| crystal | system | functional | remark | Bader charge of F (ground state) [e] | Bader charge of F (with the core hole, counting its charge) [e] | adsorbate's gain of Bader electrons with the core hole (which overstates the charge transfer) |
|---|---|---|---|---|---|---|
| bare monoclinic HfO2(-111) | F atom (bonded to 2 Hf of the surface; F-surface Hf 2.04 to 2.53 Å) of the adsorbed product of the step WF5* → WF4* + F* (earlier: WF6 dissociates at its bond to F), coverage 0.76 per nm² | r2SCAN on r2SCAN+rVV10 geometries | the product may have lower forms | -0.76 | -0.01 | 0.24 |